We ran r²SCAN+rVV10 shifted to the HSE06 gap on KCu2InCl6 (R-3) and found that its refractive index at 589 nm (across c) is 1.94 and its refractive index at 589 nm (along c) is 1.74.

When Y6RuI10 (P-1) is calculated with r²SCAN + spin-orbit coupling, the valence spin splitting is 0.00 meV, the valence spin splitting coefficient α is 0.00 eV Å, the conduction spin splitting is 0.00 meV and the conduction spin splitting coefficient α is 0.00 eV Å.

We ran DFT-r2SCAN on CsLiF2 (C2/c) and found that its hole mass (at 13° from c) is 5.5 m_e and its hole mass (at 13° from the normal to the bc plane) is 8.4 m_e.

We ran r²SCAN + spin-orbit coupling on AgTiO(PO4) (Pna21) and found that its valence spin splitting is 26 meV, its valence spin splitting coefficient α is 0.20 eV Å and its conduction spin splitting is 0.00 meV.

When recoil-free γ-ray resonance absorption by antimony-121 in Cu2FeSbO6 (P1) is calculated with DFT-r2SCAN, the isomer shift against InSb (Sb) is 7.29 mm/s, the quadrupole coupling (Sb) is 1.34 mm/s, the field gradient Vzz (Sb) is -3.05 ×10²¹ V/m² and the field gradient's asymmetry (Sb) is 0.57.

When Mg2Ni2Zn (P4/mbm) is calculated with DFT-r2SCAN, the mean Bader charge (Mg) is 1.55 e, the mean Bader charge (Ni) is -1.34 e and the mean Bader charge (Zn) is -0.41 e.

When Zr2PdAl3 (R-3m) is calculated with DFT-r2SCAN, the elastic constant (C11) is 239 GPa, the elastic constant (C12) is 70.1 GPa, the elastic constant (C13) is 78.3 GPa, the elastic constant (C33) is 263 GPa, the elastic constant (C44) is 79.1 GPa and the elastic constant (C14) is -3.6 GPa.

When Dy3Ru2Ge3 (Cmcm) is calculated with DFT-r2SCAN, the mean interband ε2 from 800 to 2500 nm is 26.

When LaSiTe3 (P2_1/c) is calculated with r²SCAN+rVV10, the volume is 32.1 Å³ per atom.

When Hf2AgZn3 (Fmmm) is calculated with DFT-r2SCAN, the absorption of a small sphere in water (400 to 700 nm) is 17 μm²/μm³ and the absorption of a small sphere in water (700 to 1350 nm) is 5.7 μm²/μm³.

We ran DFT-r2SCAN on RbBaScSi3O9 (P2_1/c) and found that its electron mass (along b) is 0.43 m_e and its electron mass (across that direction) is 0.62 m_e.

When NaGaF4 (Pbcn) is calculated with DFT-r2SCAN, the calculated band gap is 6.38 eV.